Cr-Cu-Al compound CrCuAl (P4/nmm, #129) by DFT (r2SCAN) -> current spin polarization (I$_{maj}$ − I$_{min}$)/(I$_{maj}$ + I$_{min}$) 0.00 %, ω$_{p}$,min over all directions 2.05 eV, largest plasma energy ħω_p along any direction 2.13 eV, ρ × λ 24.8 10⁻¹⁶ Ω m², (ρλ)_min (best transport axis) 21.1 10⁻¹⁶ Ω m², ρλ along the worst axis 27.1 10⁻¹⁶ Ω m²
cubic Laves phase ZrCo$_{2}$ by DFT (r2SCAN) -> current spin polarization (I$_{maj}$ − I$_{min}$)/(I$_{maj}$ + I$_{min}$) 50 %, ω$_{p}$,min over all directions 3.21 eV, largest plasma energy ħω_p along any direction 3.21 eV, ρ × λ 15.6 10⁻¹⁶ Ω m², (ρλ)_min (best transport axis) 15.6 10⁻¹⁶ Ω m², ρλ along the worst axis 15.6 10⁻¹⁶ Ω m²